Calculated properties

| formula | space group | system | method | remark | ¹⁷O Fermi contact term [MHz] | anisotropic ¹⁷O hyperfine coupling constant b (A∥ = a + 2b) [MHz] | ¹⁷O quadrupolar coupling constant CQ [MHz] | η | atomic spin population (Voronoi partitioning) [electrons] | spin-up minus spin-down s occupation in the atom's PAW sphere [electrons] |
|---|---|---|---|---|---|---|---|---|---|---|
| α-Al2O3 | R-3c | V_O-Zn_Al pair, charge +2, spin 1/2, about C1 symmetry, nucleus: O with 3 Al at 1.85 to 1.99 Å and 1 Zn at 1.90 Å, 3.87 Å from the atom with the most spin, mean of 2 alike | HSE06 | - | -24.8 | -32.0 | -5.50 | 0.54 | 0.187 | 0.005 |
| monoclinic HfO2 | - | Sc_Hf-In_Hf pair, charge -1, spin 1/2, about C1 symmetry, nucleus: O with 1 Hf at 2.10 Å, 1 Sc at 2.10 Å, 1 In at 2.40 Å and 1 O at 2.40 Å, with the most spin | HSE06 | a lower, rearranged state exists | -45.7 | -109 | -13.4 | 0.24 | 0.718 | 0.011 |